We ran r2SCAN+rVV10 on a loss peak (mostly the O-H stretch of weakly hydrogen-bonded OH bonded to two Al) in the infrared difference spectrum (after less before, reacting groups only, field normal to the surface, 20 cm-1 line width) of the step O-SiMe3* + Al2Me6 → O-Al2Me5* + SiMe4 (earlier: SiMe3(NMe2) binds at O-H and loses NMe2 as HNMe2) on surface-hydroxylated α-Al2O3(0001) with bridge-bonded OH at an areal density of 15.3 nm⁻² (cell covering 1.4 square nanometres) (remark: not checked against measurements; the product may have lower forms) and found that its loss of infrared intensity per cell, expressed as that of a single line of equal height is 58 km/mol.
We ran r2SCAN+rVV10 on a loss peak (mostly the O-H stretch of hydrogen-bonded OH bonded to Si) in the infrared difference spectrum (after less before, reacting groups only, field normal to the surface, 20 cm-1 line width) of the step O-MoOCl3* + H2O → O-MoOCl2(OH)* + HCl (earlier: MoOCl4 binds at O-H and loses Cl as HCl) on α-cristobalite SiO2(101) with 4.9 single silanols per nm² (1.6 nm² cell) (remark: not checked against measurements; the product may have lower forms) and found that its loss of infrared intensity per cell, expressed as that of a single line of equal height is 53 km/mol.
We ran r2SCAN+rVV10 on a loss peak (mostly the antisymmetric N-H stretch of weakly hydrogen-bonded NH2 bonded to Si) in the infrared difference spectrum (after less before, reacting groups only, field normal to the surface, 20 cm-1 line width) of the step N-H* + SiMe3(NMe2) → N-SiMe3* + HNMe2 on amorphous Si3N4 surface carrying 4.3 × 10¹⁴ NH2/cm² and 4.3 × 10¹⁴ NH/cm² (cell covering 1.2 square nanometres) (remark: not checked against measurements; one small patch, and a learned potential made the glass; the product may have lower forms) and found that its loss of infrared intensity per cell, expressed as that of a single line of equal height is 2.4 km/mol.